| Crystal | System | Method | Remark | Enthalpy relative to the separated reactants at 298 K [kJ mol⁻¹] |
|---|---|---|---|---|
| precursor complex in the gas-phase ligand metathesis of MoO(CH3)2Cl2 with Al(CH3)3 giving MoO(CH3)3Cl and Al(CH3)2Cl | singlet state | PBE0-D3(BJ)//ωB97X-D3(BJ) | not checked against measurements | -33.9 |
| gas-phase adduct of RuCl4 with H2O2 preceding protonolysis to Ru(OOH)Cl3 and HCl | singlet state | r2SCAN-D4//ωB97X-D3(BJ) | not checked against measurements; a ground state's spin is unsure | -55.5 |
| exit-channel complex of the gas-phase HfF4 + Si2Cl6 → Hf(SiCl3)F3 + SiCl3F silylation | singlet state | PBE0-D3(BJ)//ωB97X-D3(BJ) | not checked against measurements | 47.4 |
| reactant complex of the gas-phase protolysis Pt(MeCp)(CH3)2(OH) + H2O → Pt(MeCp)(CH3)(OH)2 + CH4 | singlet state | ωB97M-V//ωB97X-D3(BJ) | not checked against measurements | -41.9 |
| the reactant complex of the gas-phase protolysis Rh(NH2)F5 + NH3 → Rh(NH2)2F4 + HF | doublet | PW6B95-D3(BJ)//ωB97X-D3(BJ) | not checked against measurements; spin-contaminated | -125.3 |
| product complex for the gas-phase protonolysis reaction RuHF4 + H2 → RuH2F3 + HF | S = 3/2 | r2SCAN-D4//ωB97X-D3(BJ) (ωB97X-V for some structures) | not checked against measurements | 101.9 |
| the product complex of the gas-phase silylation Sc(Me-amd)Cp2 + SiH4 → Sc(SiH3)Cp2 + HMe-amd | singlet; HMe-amd: N,N'-dimethylacetamidine, Me-amd: N,N'-dimethylacetamidinate | ωB97M-V//ωB97X-D3(BJ) | not checked against measurements | 58.1 |
| reactant complex for gas-phase abstraction from YCl3 by CH3 to give YCl2 and CH3Cl | doublet state | PW6B95-D3(BJ)//ωB97X-D3(BJ) | not checked against measurements | -49.9 |